First-principles data

Calculations on BaI2·2H2O in C2/c with r2SCAN yield a 5p-projected electron count per Ba site in the occupied bands of 6.0, a barium 5p band centre (filled states only, valence band top at zero) of -12.13 eV, a 2p-projected electron count per O site in the occupied bands of 5.0, an oxygen 2p band centre (filled states only, valence band top at zero) of -5.46 eV, a 1s-projected electron count per H site in the occupied bands of 0.4 and a hydrogen 1s band centre (filled states only, valence band top at zero) of -8.09 eV.
Calculations on C25H20N2O8 in P1 with r²SCAN+SOC yield a valence-band spin splitting of 0.00 meV and a conduction-band spin splitting of 0.00 meV.
Calculations on Rb2TlAlO4 in I-4 with r2SCAN yield an Al–O nearest-neighbor distance of 1.77 angstrom, a Tl–O nearest-neighbor distance of 2.14 angstrom and a Rb–O nearest-neighbor distance of 2.78 angstrom.
Calculations on Ta4AuC2S in P-6m2 with r2SCAN yield a ⟨V_Bader⟩(Ta) of 12.4 Å³, a ⟨V_Bader⟩(Au) of 23.2 Å³, a ⟨V_Bader⟩(C) of 11.3 Å³ and a ⟨V_Bader⟩(S) of 17.9 Å³.
With r2SCAN, we obtain for Hf3NiRhPdAl3 in P-6 an Im ε_inter at ħω = 0.5 eV of 15, an Im ε_inter at ħω = 0.75 eV of 13, an Im ε_inter at ħω = 1 eV of 39, an Im ε_inter at ħω = 1.25 eV of 40, an Im ε_inter at ħω = 1.5 eV of 28 and an Im ε_inter at ħω = 2 eV of 24.
Calculations on SrHfGe2O7 in C2 with r²SCAN shifted to the HSE06 gap yield a n(589 nm) at 18° from c of 1.79, a n (E ∥ b, λ = 589 nm) of 1.81 and a refractive index for 589 nm light polarised at an angle of 28° to the a-axis of 1.83.
With r²SCAN+SOC, we obtain for PdIBr in P21/c a valence-band spin splitting of 0.00 meV, an α (VB spin splitting) of 0.00 eV Å, a conduction-band spin splitting of 0.00 meV and a linear spin-splitting coefficient of the conduction band of 0.00 eV Å.
With r²SCAN+rVV10, we obtain for EuRe2O8 in P-3m1 an average net Bader charge per Eu atom of 1.88 e, an average net Bader charge per Re atom of 2.92 e and an average net Bader charge per O atom of -0.97 e.
With r²SCAN+rVV10, we obtain for C5H7Cl2NO2 in P21/c an electron density-of-states effective mass of 3.6 m_0, a conduction band effective density of states N_c at 300 K of 1.7e+20 cm⁻³, a splitting between the lowest and second-lowest conduction bands of 0.00 eV, an effective mass (holes) of 6.2 m_0, a m_dh* of 7.9 m_0 and an effective density of states in the valence band at 300 K of 5.6e+20 cm⁻³.
With r2SCAN, we obtain for HfNiGe2 in P4/nmm a plasma frequency of 4.19 eV, a root-mean-square Fermi velocity of 4.65 ×10⁵ m/s, a λ × ρ_0 of 13.9 ×10⁻¹⁶ Ω m², a minimum plasma frequency of 3.53 eV, a ħω_p (max) of 4.48 eV and a resistivity scaling figure of merit ρλ for the best axis of 11.7 ×10⁻¹⁶ Ω m².
Calculations on Rh5PdIn6 in Cmmm with r2SCAN yield a volume per atom of 16.6 Å³ per atom.
With r2SCAN, we obtain for Ca2Pt3AgSn4 in P-4m2 a hyperbolic window width of 0.00 eV and a mean imaginary part of the interband dielectric function from 800 to 2500 nm of 34.